## rhombohedral ZnInGaO4 in R3m, rhombohedral, Mg_Zn defect, ordered model, neutral
PBEsol (partly with r²SCAN force constants) + T-matrix results
remark: not checked against measurements; the real, disordered material conducts heat much less well
lowest phonon scattering resonance frequency (sharp or broad) from phase-shift analysis: 4.6 THz

## amorphous In-Ga-O with In:Ga = 2:1, Ga atom (neighbours O at 1.84, 1.88 and 1.92 Å; H at 1.53 Å; nearest metal In at 3.15 Å; 1.53 Å from the defect) at an O vacancy holding two H (charge 0; as two H on metals; the missing O was bonded to 1 In and 2 Ga; nearest metals Ga at 2.0 Å, Ga at 2.1 Å, In at 2.4 Å, In at 2.9 Å and Ga at 3.6 Å)
r²SCAN ΔSCF results
remark: not checked against measurements; a learned potential made the glass
Ga 2p chemical shift in binding energy, referenced to the average of all Ga sites in the defect-free film: -0.06 eV

## GaSb (F-43m) with Cd on 6.25% of the Ga sites (1.1×10²¹ cm⁻³), periodic array of neutral dopants, at the undoped r2SCAN+rVV10 lattice, no spin-orbit coupling
r2SCAN results
remark: the same calculation in HSE06 missed its lab check
calculated ΔE_g (undoped host, same hole density, jellium background): 0.001 eV
increase in the absorption threshold energy on adding the same number of holes to the undoped host in jellium: 0.710 eV
Drude effective mass of the pure host with as many valence-band holes on a homogeneous negative background: 0.350 mₑ
unscreened plasma energy of the undoped host at the same hole concentration with a jellium background: 2.08 eV

## ZnO(10-10) (wurtzite, clean surface), Cl atom (bonded to 2 Zn of the surface; Cl-surface Zn 2.25 to 2.47 Å) of the adsorbed product of the step TiCl3* → TiCl2* + Cl* (earlier: TiCl4 dissociates at its bond to Cl), coverage 0.75 per nm²
HSE06 ΔSCF on r²SCAN+rVV10 geometries results
remark: not checked against measurements; the product may have lower forms
ΔBE(Cl 2p3/2) vs. Cl bonded to Ti in TiCl4(g): -1.50 eV

## zinc-blende SiGe in F-43m, Ga on Si's site next to Ga on Si's site, an ordered alloy, charge -1, spin 1/2, about C2v symmetry, nucleus: Si with 4 Ge at 2.39 to 2.41 Å, 4.58 Å from the atom with the most spin, mean of 4 alike
HSE06 results
remark: the cell is far too small for this state
spin-up minus spin-down electron count in the atom's Voronoi cell: 0.004 electrons
p contribution to the site's PAW-sphere spin magnetisation: 0.001 electrons
d contribution to the site's PAW-sphere spin magnetisation: 0.001 electrons

## bare monoclinic-phase HfO2 (001) substrate, surface Hf atom (bonded to 6 O, and to F of the adsorbate; 1.0 Å below the adsorbate-free surface's top heavy atom) beside reacted ClF3 (split into ClF (on O) and 2 × F (on Hf)), coverage 0.95 per nm²
PBEsol ΔSCF on r²SCAN+rVV10 geometries results
remark: its lab check passed, but had no case like this; the surface is metastable, as it has a lower form; other products may be lower; less sure for a transition metal in a compound
hafnium 4f7/2 core-electron binding energy shift (ΔCEBE) from the same level in the substrate: -0.01 eV

## substitutional scandium impurity on a host site 3.9 Å below the stepped (10-15) face of ruthenium
BEEF-vdW on rescaled rev-vdW-DF2 geometries results
remark: the same calculation in rev-vdW-DF2 missed its lab check on pure metals
substitution energy of Sc for Ru relative to bulk Sc and bulk Ru: -0.61 eV

## NiAl(110) (clean surface), Cl atom (bonded to Ta, and to Al of the surface; one of 4 alike) of intact adsorbed TaCl5, coverage 1.08 per nm²
RPBE ΔSCF on r²SCAN+rVV10 geometries results
remark: not checked against measurements
ΔE_B(Cl 2p3/2) + Φ(adsorbate-free surface), relative to the average over 5 Cl bonded to Ta in gaseous TaCl5: -2.31 eV